First-principles data

Calculations on GaAs (F-43m) with Ge on 6.25% of the As sites (1.4×10²¹ cm⁻³) (periodic array of neutral dopants, at the undoped r2SCAN lattice, no spin-orbit coupling) with HSE06 on r2SCAN geometries (remark: this method missed its lab check) yield a computed bandgap shift of the undoped host with the same number of holes and a uniform compensating background of -0.024 eV, an absorption-edge blueshift for the pristine host with as many holes and a uniform compensating background of 0.633 eV, a m*$_{opt}$ (undoped host + jellium, same hole concentration) of 0.429 mₑ and a ħω_p (unscreened, undoped host with jellium background, equal hole density) of 2.10 eV.
Calculations on an O vacancy near the interface of amorphous SiO2 on amorphous InGaZnO4 (0.8 Å into the amorphous InGaZnO4 from interface 1, total charge +2, reaction: among the atoms of H in the O vacancy + H on a nearby anion, a step that breaks In-O, Zn-O, Zn-O, O-H and Si-H and forms Ga-O, In-O, Zn-O, O-H and Si-H) with HISS (remark: one path at one site in one model; an end point may not be fully relaxed; may include a change elsewhere in the stack; the path dips below its start; the reactants have a lower arrangement; not checked against measurements) yield a reaction energy, ΔE of -0.73 eV.
Calculations on the initial uptake of HfI4 after the inhibitor bis(dimethylamino)dimethylsilane (100 Pa; a layer with a one-molecule gap in each cell wherever it stays) on clean W(110) vs. a-Si$_3$N$_4$, σ(NH$_2$) = 4.3 nm⁻², σ(NH) = 4.3 nm⁻² (precursor at 10 Pa) with transition-state theory on rev-vdW-DF2//r2SCAN+rVV10 (no better than guessing on published processes) (remark: this method missed its lab check on sticking probabilities; first steps on ideal surfaces, not a film's selectivity; one patch of a glass that a learned potential made; the slab has a lower form; this approach missed its lab check on selectivity; uptake on Si3N4 may be too high; uptake on W(110) may be too high) yield a log10 of the relative uptake rate on W(110) versus Si$_3$N$_4$ at 150 °C of 0.0, a log10 of the relative uptake rate on W(110) versus Si$_3$N$_4$ at 250 °C of 0.0 and a log10 of the relative uptake rate on W(110) versus Si$_3$N$_4$ at 350 °C of 0.0.
Calculations on the etch step (*CH2)(*O)2SiF + H(g) → (*O)2SiF• + *CH3 (H• breaking the Si-C back bond, from the C side; CH2 in place of one of the site's O neighbours) on hydroxylated α-cristobalite SiO$_2$(101) surface with a single-silanol density of 4.9 OH/nm² (1.63 nm² cell) with r2SCAN+rVV10 yield a ZPE correction to E$_a$ (from the adsorbed state) of 0.06 eV, a ZPVE correction to the saddle-point energy relative to isolated reactants of 0.09 eV and a zero-point vibrational energy correction to the adsorption energy before reaction of 0.03 eV.
Calculations on YRhGe (yttrium rhodium germanide) (space group Pnma) (r2SCAN structure, axes b < a < c) with LAK yield an areal ballistic conductance for transport normal to the (111) plane of 0.354 ×10¹⁵ S/m².
Calculations on gaseous GaCl2(StBu) (name: (tert-butanethiolato)dichlorogallium) with binary-encounter-Bethe (BEB) theory on Hartree-Fock orbitals with an ωB97M-V threshold (remark: not checked against measurements) yield a total electron-impact ionization cross section Q$_{ion}$(10 eV) of 0.0875 Å², a total electron-impact ionization cross section Q$_{ion}$(12 eV) of 0.524 Å², a total electron-impact ionization cross section Q$_{ion}$(15 eV) of 2.57 Å², a total electron-impact ionization cross section Q$_{ion}$(20 eV) of 7.63 Å², a total electron-impact ionization cross section Q$_{ion}$(30 eV) of 14.8 Å² and a total electron-impact ionization cross section Q$_{ion}$(50 eV) of 20.8 Å².
With scalar-relativistic ωB97M-V, we obtain for an isolated system of one neutral hydrogen atom and one neutral cobalt atom (lowest electronic state found, head-on collision, by centre-of-mass energy) (remark: not checked against measurements) a minimum internuclear distance at a collision energy of 1 eV of 1.032 Å, a minimum internuclear distance at a collision energy of 3 eV of 0.953 Å, a minimum internuclear distance at a collision energy of 10 eV of 0.791 Å, a minimum internuclear distance at a collision energy of 30 eV of 0.609 Å, a minimum internuclear distance at a collision energy of 100 eV of 0.4226 Å and a minimum internuclear distance at a collision energy of 300 eV of 0.2818 Å.
With transition-state theory on HSE06-D3(BJ)//r2SCAN+rVV10, we obtain for the reaction [C4H9S]* + MoCl5 → Cl* + [C4H9S]MoCl4 at a full inhibitor layer of butanethiol (bound by BuSH + OH* → C4H9S* + H2O; 5.7 per nm²) on wurtzite CoO(0001) with 5.7 bridging OH per nm² (a model of cobalt's native oxide) (1.40 nm² cell, gas at 10 Pa) (remark: not checked against measurements; a higher saddle may lie on the way; from a constrained structure, not a true saddle; its electronic state is in doubt; with estimated vibrations) an Arrhenius activation energy of the reaction from the adsorbed state at 400 °C of 1.74 eV, a log10(k/s⁻¹) from the adsorbed state at 400 °C of -0.7 and a log10 of the probability of reaction per gas-surface collision at 400 °C of -15.9.
With scalar-relativistic r2SCAN, we obtain for an isolated pair of neutral B and W atoms (lowest electronic state found) an energy gap between the two lowest electronic configurations found at 0.9 Å of 0.59 eV, an energy gap between the two lowest electronic configurations found at 1.1 Å of 0.90 eV, an energy gap between the two lowest electronic configurations found at 1.2 Å of 0.19 eV, an energy gap between the two lowest electronic configurations found at 1.3 Å of 0.26 eV, an energy gap between the two lowest electronic configurations found at 1.4 Å of 0.33 eV and an energy gap between the two lowest electronic configurations found at 1.5 Å of 0.57 eV.
Calculations on Pb at a substitutional site in diamond-cubic Ge (neutral) with r2SCAN + T-matrix and Boltzmann transport (remark: this method missed its lab check) yield a n$_{defect}$ for a 10% reduction in κ$_L$ at 300 K of 7.4e+18 cm^-3 and a n$_{defect}$ for a 50% reduction in κ$_L$ at 300 K of 1.8e+20 cm^-3.
Calculations on the ligand transfer F* + AlCl(CH3)2 → Cl* + AlF(CH3)2, which hands Cl to a top Al atom (originally bonded to 3 O and 3 F; already with 1 Cl in place of as many F) on fluorinated α-phase Al$_2$O$_3$(0001) with 15.3 F per square nanometre (1.37 nm² cell) with rev-vdW-DF2//r2SCAN+rVV10 (remark: not checked against measurements; a surface atom is also pulled from its site) yield a final-state energy before desorption, relative to the separated reactants of 0.41 eV.
With r2SCAN + Landauer transport, we obtain for O occupying an interstitial site at an asymmetric Σ = 75 grain boundary (52.2°, boundary planes (3 -4 0) and (2 -11 10)) in CsCl-type NiAl (site ranked 1 of 141 from the most stable by a learned potential, 0.81 solute atoms per nm²) (remark: this method missed its lab check on pure metals' clean boundaries; may depend on the cell's size; may not be converged) a ΔRA relative to the clean boundary of 0.045 fΩ m², an ASR (area-specific resistance) of 0.768 fΩ m², a mean electron reflection probability for incidence from the (3 -4 0) grain of 43.9 %, a mean electron reflection probability for incidence from the (2 -11 10) grain of 44.4 % and a Landauer conductance per unit cross-sectional area of 0.5752 ×10¹⁵ S/m².
With ωB97M-V//ωB97X-D3(BJ), we obtain for gaseous AlBrI⁻ (anion of: bromoiodoaluminium) a spin multiplicity of the ground state of 1.
Calculations on the aqueous oxidation of the Ge-H bond of GeH(GeH3)2-H (a cluster model of germanium) by H2O2 with F⁻ (3 further explicit waters, etchant at 1 mol/L, its parts already together, one-step oxidation) with LC-ωPBE-D3(BJ)/SMD//B3LYP-D4 (remark: this method missed its lab check) yield a ΔG of the reactant complex vs. separated reactants (25 °C) of 18.3 kJ mol⁻¹, a Gibbs energy of the transition state relative to the separated reactants (Ge-O forms, H-O forms, Ge-H breaks, O-O breaks and H transfer, 25 °C) of 184.4 kJ/mol and a Gibbs free energy of the product complex relative to the separated reactants at 25 °C of -333.9 kJ mol⁻¹.
With ωB97M-V//ωB97X-D3(BJ), we obtain for the gas-phase dissociative ionization e⁻ + InMe(NHtBu) → InMe + NHtBu⁺ (rearranged) + 2 e⁻ (remark: not checked against measurements) a thermodynamic energy threshold E$_{thr}$ at 0 K of 6.28 eV.
Calculations on interstitial H (H$_\text{i}$) diffusion in PtAl$_2$ intermetallic (space group Fm-3m) (at the highest saddle for diffusion in three dimensions, H next to 2 Al and 2 Pt) with r2SCAN yield a partial charge on hydrogen from Bader analysis of -0.51 e and a QTAIM atomic basin volume of H of 5.5 Å³.
With r2SCAN, we obtain for an In atom (bonded to 5 O and 1 H; to 6 O without the defect; 2.28 Å from the defect) at interstitial H (charge -1; as H on metal; nearest metals In at 1.8 Å, In at 2.3 Å, Zn at 2.4 Å, Zn at 3.0 Å and Zn at 3.1 Å) in amorphous 2:1:1 indium-gallium-zinc oxide (remark: such values missed their lab check, which had only other elements; a learned potential made the glass; usually not the lowest form at this charge) a ¹¹⁵In NQCC (C_Q) of 278 MHz and a quadrupole asymmetry parameter η of 0.81.
Calculations on RuO4 adsorbed on bare Mo(110) (1.12 nm² cell) with transition-state theory on r2SCAN+rVV10 yield an activation energy for molecular desorption from the Arrhenius equation at 250 °C of 8.84 eV, a log10(A$_{des}$ / s⁻¹) for molecular desorption at 250 °C of 17.6, a log10(k$_{des}$/s⁻¹) for molecular desorption at 150 °C of -87.8, a log10(k$_{des}$/s⁻¹) for molecular desorption at 250 °C of -67.6, a log10(k$_{des}$/s⁻¹) for molecular desorption at 350 °C of -54.0 and a log10(k$_{des}$/s⁻¹) for molecular desorption at 450 °C of -44.1.
Calculations on aq. HO$_2$⁻ oxidation of Ge(SiH$_3$)(OH)$_2$-SiH$_3$ (Ge-Si bond, cluster model for SiGe) (no further explicit waters, etchant at 1 mol/L, multistep oxidation) with ωB97M-V/SMD//B3LYP-D4 (remark: this method missed its lab check; no saddle was found, so a constrained structure stands in for it; with so few waters the separated reactants lie too high, so the etchant seems too reactive) yield a relative electronic energy of TS2 (Ge-Si scission, separated reactants as zero) of -70.5 kJ mol⁻¹.
With LAK on r2SCAN geometries, we obtain for an In atom (bonded to 5 O at 2.06 to 2.19 Å) in amorphous In-Ga-Zn oxide (In:Ga:Zn = 3:1:1) (defect-free, quenched sample 1) (remark: such values missed their lab check, which had only other elements; a learned potential made the glass; the sign means little, as η is near 1) a ¹¹⁵In NQCC (C_Q) of -101 MHz.
Calculations on AlH2(N(CH3)2) adsorbed on Al-terminated γ-TiAl(110) with detailed balance with unit sticking on r2SCAN+rVV10//rev-vdW-DF2 (remark: the same calculation in rev-vdW-DF2 missed its lab check on binding energies; the slab's lower magnetic state isn't used) yield a lg(k$_{des}$/s⁻¹) at T = 200 °C of -8.3, a lg(k$_{des}$/s⁻¹) at T = 300 °C of -3.7 and a lg(k$_{des}$/s⁻¹) at T = 400 °C of -0.6.
With LAK on r2SCAN geometries, we obtain for an H atom (neighbours In at 1.85 Å (which has 4 O), Zn at 1.98 Å (4 O); nearest O at 2.62 and 2.64 Å) at an O vacancy holding one H (charge +1; as H on metal; the missing O was bonded to 1 In, 1 Ga and 2 Zn; nearest metals Zn at 1.6 Å, In at 2.0 Å, Ga at 2.5 Å, Zn at 3.1 Å and Zn at 3.3 Å) in amorphous 1:1:2 indium-gallium-zinc oxide (remark: such values missed their lab check, which had only other elements; a learned potential made the glass; includes a lasting rearrangement of the glass) a ²H quadrupole coupling C_Q (eQV_zz/h) of 0.035 MHz and a quadrupole asymmetry parameter η of 0.53.
Calculations on Rh5Ge3 (space group Pbam) (r2SCAN structure, axes c < a < b) with LAK + Boltzmann transport with a constant mean free path (remark: the same calculation in r2SCAN missed its lab check) yield a 295 K Hall concentration (unsigned, from the mean Hall coefficient) of 7.17 ×10²² cm⁻³ and a Hall mobility per nm of mean free path at 295 K of 0.438 cm²/(V s).
With ωB97M-V/SMD//B3LYP-D4 with no outer waters, we obtain for [ReO$_3$F(H$_2$O)$_2$](aq) (distorted octahedral, singlet) a WBO(Re–F) of 0.47, a smallest Re–O Wiberg index among the oxo groups of 1.52, a Re–O(oxo) Wiberg bond order (max.) of 1.58 and a Wiberg bond order between Re and coordinated water of 0.21.
Calculations on the gas-phase dissociative ionization e⁻ + OMCTS → C8H23O4Si4⁺ (SMILES [CH2][Si]1(C)O[Si](C)(C)O[Si](C)(C)O[Si](C)(C)O1) (rearranged) + H + 2 e⁻ (parent molecule: octamethylcyclotetrasiloxane) with r2SCAN-D4//ωB97X-D3(BJ) (remark: not checked against measurements) yield a thermodynamic energy threshold E$_{thr}$ at 0 K of 9.58 eV.
With rev-vdW-DF2, we obtain for the reaction SiN(CH3)2* → N(CH3)2* + Si* on Si-terminated hexagonal MoSi2(10-11) (remark: this method missed its lab check) a forward activation barrier from the adsorbed reactant of 0.81 eV.
Calculations on CH$_3$* on W(110) with detailed balance with unit sticking on r2SCAN+rVV10//rev-vdW-DF2 (remark: the same calculation in rev-vdW-DF2 missed its lab check on binding energies) yield a lg(k$_{des}$/s⁻¹) at T = 200 °C of -11.9, a lg(k$_{des}$/s⁻¹) at T = 300 °C of -6.9 and a lg(k$_{des}$/s⁻¹) at T = 400 °C of -3.4.
Calculations on the gas-phase reaction Zn(C2H5)I → Zn(C2H5) + I with a collision-limit estimate on ωB97M-V//PBE0-D3(BJ) with Lindemann falloff (remark: not checked against measurements) yield a lg(k$_{upper}$ / s⁻¹) at 300 °C, 100 Pa of N$_2$ of -12.7.
With one-shot HSE06 on r2SCAN+rVV10 orbitals and geometries, we obtain for a free-standing (100) film of 6 cation layers cut from rutile (P42/mnm) SnO2 (2×1 cell, with 1 × (O replaced by 2 F) on each face per 30 Å² cell) (remark: not checked against measurements) a surface energy per unit area (mean of both faces, relative to the crystal and free HF and H2O at 0 K) of 0.65 J m⁻², an energy relative to the bulk rutile (P42/mnm) phase and free HF and H2O at 0 K of 206.3 meV per cation, a total-energy change per oxygen atom of the bare film replaced by 2 F, with uptake of HF and release of H$_2$O (exothermic if negative) of -1.311 eV and an IP − IP_bare (each from the bulk valence band edge and averaged over both faces) of 0.74 eV.
With r2SCAN with HSE06 band edges, we obtain for a Br dopant on a N site in beta-Si$_3$N$_4$ (space group P6$_3$/m) (on the 2c site with 3 Si neighbours at a mean 1.73 Å) a 0–0 transition energy for hole capture starting from charge state 0 of 3.16 eV, a relaxation energy for hole capture in charge state 0 of 1.06 eV, an average phonon energy ⟨ħω⟩ for hole trapping at a defect of charge 0 of 74 meV, a HR factor S, lower limit (h⁺ capture, charge state 0) of 14.3, a classical activation energy for non-radiative capture of a hole by the defect with charge 0 of 1.04 eV and an emission FWHM at 300 K for hole capture in charge state 0 of 0.70 eV.
With HSE06 on r2SCAN geometries, we obtain for an O atom (bonded to 4 In; 3.93 Å from the defect) at interstitial H (charge -1; as H on metal; nearest metals In at 1.9 Å, In at 2.0 Å, In at 2.7 Å, In at 2.9 Å and In at 3.4 Å) in amorphous indium-zinc oxide (5:1 In:Zn) (remark: such values missed their lab check; a learned potential made the glass; usually not the lowest form at this charge; includes a lasting rearrangement of the glass) a ¹⁷O C_Q of -3.51 MHz.
With r2SCAN, we obtain for hydrogen interstitial (H_i) in low-density amorphous InGaZnO$_4$, density 5.24 g/cc (Fermi level at the conduction band minimum, against ½H2) (remark: a learned potential made the glass; not checked against measurements; some of its traps are shallow in r2SCAN, and may ionise in a larger cell) a σ of the defect formation energy E^f over all sampled sites for q = -1 of 0.39 eV.